compound, space group, case, theory, bulk modulus B0 [GPa]
tetragonal Co₂NiIn₃, "I4/mmm, no. 139", ordered I4/mmm structure with 67% unlike-atom pairs, MACE-MPA-0 (machine-learned potential), 124
MgTlO6Br, P312, -, r2SCAN, 128
monoclinic UZr₂O₆, "C2/m, no. 12", -, MACE-MPA-0 (machine-learned potential), 123
triclinic C₈H₆N₂O₂Se₄, "P1̄, no. 2", -, rVV10, 15
trigonal Ti₃TaMg₂C₂, "P3m1, no. 156", -, PET-MAD-S 1.6 (machine-learned potential), 112
tetragonal Ta₂W₂Ru, "I4/mmm, no. 139", -, r2SCAN, 278
tetragonal CaRhPdGe₂, "I4̄m2, no. 119", -, HSE06, 104
triclinic AgMnO₂, "P1̄, no. 2", -, PBEsol, 120
tetragonal SrAg₂Te₂, "I4/mmm, no. 139", -, HSE06, 43
LaCoGe, I41md, -, r2SCAN, 97
monoclinic Fe₃CoNi₈, "C2/m, no. 12", -, MEAM (force field), 190
trigonal PbMnWO₆, "P312, no. 149", -, PBEsol, 107
monoclinic TaAl₆, "C2/m, no. 12", -, PET-OMAD-S (machine-learned potential), 96
L12 HfPt3, Pm-3m, -, PBEsol, 262
tetragonal Sr₂CuNiO₃Se, "P4/nmm, no. 129", -, MACE-MPA-0 (machine-learned potential), 63
trigonal Mg₃Cd₂BeSe₆, "P3m1, no. 156", -, PET-OMat-S (machine-learned potential), 47